Simulation summary

Formula	Case	Functional	Remark	BE(Pt 4f7/2) relative to the Fermi edge with single-line experimental calibration [eV]	Pt 4f7/2 core-level shift with respect to the substrate line [eV]
pristine Pt(111)	surface Pt atom (bonded to 9 Pt, and to 2 C of the adsorbate; 0.1 Å above the adsorbate-free surface's top heavy atom; one of 2 alike) beside intact adsorbed pyridine, coverage 0.94 per nm²	PBEsol ΔSCF on r2SCAN+rVV10 geometries	its lab check passed, but had no case like this	71.53	0.47